Calculated properties

When Cu₃LaPd₂ in No. 191 is calculated with r2SCAN, the Re ε_r at 633 nm wavelength is -3.8 and the imaginary part of the dielectric function at 633 nm is 16.
When KLiSr2Cl6 in R3 is calculated with r²SCAN+rVV10, the electron band mass is 0.46 mₑ.
When ordered ZnTe₀.₂₅Se₀.₇₅ in No. 160 is calculated with r²SCAN shifted to the HSE06 gap+SOC, the n(E ⊥ c) at 589 nm is 2.72 and the real part of the refractive index for E ∥ c at 589 nm is 2.76.
We ran r2SCAN on Sr2Cu4ZnGa3 in P-4m2 and found that its resistivity–mean free path product along the worst axis is 18.8 ×10⁻¹⁶ Ω m².